First-principles data

We ran rev-vdW-DF2 on HfCpNCl adsorbed on Hf/N-terminated HfN(100) and found that its Hf-Cl bond length within the adsorbate is 2.51 Å and its Hf-N bond length within the adsorbate is 1.90 Å.